| formula | system | method | remark | E_max of the proposed path vs. gas-phase reactant [eV] |
|---|---|---|---|---|
| reaction Cu(acac)2* → Cu(acac)* + acac* on Al-terminated θ-CuAl2(001) precovered with 1.6 CH3CH(CH2)CH3 per nm² | 1.83 nm² cell, acac: acetylacetonate | optB88-vdW//rev-vdW-DF2 | the same calculation in rev-vdW-DF2 missed its lab check on clean surfaces' barriers; the surface itself rearranges; counts from the reactant's rearranged layer; no saddle, as the path falls straight to the products; the top lies below the separated reactants or products | -4.80 |
| the reaction SiH2F2* → SiHF2* + H* on Ru(0001) | - | optB88-vdW//rev-vdW-DF2 | the same calculation in rev-vdW-DF2 missed its lab check; it probably has a faster way to split; no saddle was found on the path; a reactant or product has no intact minimum | -0.27 |